We ran PW91 on ordered Cs0.5Li0.5Ta0.5Nb0.5O3 in R3m and found that its directional harmonic mean hole mass ⟨1/mh*⟩⁻¹ is 1.687 m₀.

When a 2D sheet of ordered MoSe0.5S1.5 (uniaxial strain of -2.4% parallel to the shortest primitive vector) is calculated with GFN1-xTB (tight binding), the directional harmonic mean hole mass ⟨1/mh*⟩⁻¹ is 1.437 m₀, the strain energy Es is 4.662 meV atom⁻¹ and the in-plane uniaxial stress (+ tensile, − compressive) is -2.045 N/m.

When RbLiFBr in R3m is calculated with r2SCAN+D4 (remark: doubtful), the directional harmonic mean hole mass ⟨1/mh*⟩⁻¹ is 1.184 m₀.

When Cl8 Sc1 Ta1 in P2 is calculated with DFT-LDA (remark: doubtful), the directional harmonic mean hole mass ⟨1/mh*⟩⁻¹ is 2.071 m₀.